GaGeV8S16 (P-4m2) / r²SCAN / per-atom electron population of the occupied V(3d) states 3.8 / centroid of the occupied V 3d PDOS (E_VBM = 0) -2.43 eV / per-atom electron population of the occupied S(3p) states 4.6 / centroid of the occupied S 3p PDOS (E_VBM = 0) -3.75 eV
Nb7Ti (I4/mmm) / r²SCAN / V/N 17.9 Å3/atom
C10H6CuN4NiS4 (P42/mmc) / r2SCAN+rVV10 / magnetic moment 0.00 Bohr magnetons per atom
Cu2Te2O5Br2 (P-4) / HSE06 / calculated direct band gap 2.86 eV / calculated band gap in the presence of spin-orbit coupling 2.79 eV
C4H7Al3FN2O12P3 (P-1) / r2SCAN+rVV10 / modulus of rigidity (G) 17.9 GPa / Young's modulus 45.4 GPa / lateral contraction ratio ν 0.27 / calculated density 2.08 g cm⁻³ / modulus of hydrostatic compression 27.1 GPa / Ranganathan–Ostoja-Starzewski anisotropy index 1.4
GeVSe4 (P2/m) / r2SCAN+rVV10 / largest spin magnetic moment in an atom-centered sphere 1.31 μB
K3SmP2O8 (P21/m) / r²SCAN / per-atom electron population of the occupied O(2p) states 5.1 / centroid of the occupied O 2p PDOS (E_VBM = 0) -2.41 eV
Al2In5Ti4 (P2/m) / r²SCAN / Ti 3d projected DOS at the Fermi level (states/eV per Ti atom) 0.95 / In 5s projected DOS at the Fermi level (states/eV per In atom) 0.013 / In 5p projected DOS at the Fermi level (states/eV per In atom) 0.10 / Al 3p projected DOS at the Fermi level (states/eV per Al atom) 0.070